First-principles data

## bare Cu(111), (cyclopentadienyl)tris(dimethylamido)hafnium adsorbed on a full inhibitor layer of pyrrole (bound by pyrrole → C4H4N* + ½ H2; 4.0 per nm²), 1.48 nm² cell
r²SCAN+rVV10 results
shortest distance from the molecule's H to an inhibitor's N: 2.60 Å
vertical distance of the precursor's Hf above the undisturbed layer's highest heavy atom: 2.6 Å
sum of the Bader net atomic charges over the adsorbed molecule: 0.09 e

## Ge(111) with 100% of its topmost atoms present as Ge–H (one H each), band of the Ge-H stretch of GeH bonded to three Ge (9 modes per cell), supercell cross-section 1.2 nm²
r²SCAN+rVV10 results
remark: not checked against measurements; this method's intensities are noisy on Si and Ge, and weak ones by twofold or more
IR intensity per cell with the field normal to the surface: 210 km/mol

## one N atom replacing one O atom in amorphous In-Ga-Zn oxide (In:Ga:Zn atomic ratio 3:1:1), net charge 0, N-In bond distances: 2.12/2.16/2.17 Å
r2SCAN meta-GGA results
remark: a learned potential made the glass
Bader charge on that N atom: -1.11 e

## CH3N(C)CH* dissociation into CH3NCH* and C* on Rh(111)
harmonic transition-state theory on r²SCAN+rVV10//rev-vdW-DF2 results
remark: the same calculation in rev-vdW-DF2 missed its lab check on barriers; the slab's lower magnetic state isn't used
log10 of the forward rate constant in s⁻¹ at 200 °C: 5.6
log10 of the forward rate constant in s⁻¹ at 300 °C: 6.9
log10 of the forward rate constant in s⁻¹ at 400 °C: 7.8
log10 of the backward rate constant in site⁻¹ s⁻¹ at 300 °C and unit coverages: 0.4

## amorphous In-Ga oxide (In:Ga = 1:5), Ga atom (bonded to 4 O; 3.72 Å from the defect) at an O vacancy (charge +2; the missing O was bonded to 4 Ga; nearest metals Ga at 2.2 Å, Ga at 2.2 Å, Ga at 2.5 Å, Ga at 2.7 Å and Ga at 3.5 Å)
LAK on r²SCAN geometries results
remark: such values missed their lab check; a learned potential made the glass
C_Q (e²qQ/h) of ⁷¹Ga: -15.7 MHz

## amorphous mixed oxide of indium, gallium and zinc in the atomic proportions 2:1:1, Zn atom (neighbours O at 2.01, 2.09, 2.11, 2.16, 2.19 and 2.22 Å; nearest metal In at 2.99 Å), quenched structure 2, no defects
LAK ΔSCF on r²SCAN geometries results
remark: not checked against measurements; a learned potential made the glass
Zn 2p core-level binding energy shift relative to the Zn average in the defect-free film: -0.27 eV

## zircon-type hafnium silicate, V_O-Si_Hf complex, charge +2, Cs symmetry, local vibrational mode: the highest of 5, mostly of atoms other than the defect's Si, in a phonon gap
r2SCAN meta-GGA results
fractional contribution to the mode kinetic energy from an O atom in the neighbourhood of the defect: 0.03
normalised kinetic energy distribution (KED) weight of the Si atom contributing less to the mode out of 2 nearby: 0.03
fraction of the mode's kinetic energy on an O atom 1.89 Å from the defect's Si (smaller fraction of 2 such atoms): 0.03

## one Mg adatom on unsupported graphene with a double vacancy whose 4 dangling bonds are each capped by one H, relaxed adsorbed position, 74 atoms per periodic cell of the sheet
r²SCAN+rVV10 results
WF, atom side: 4.30 eV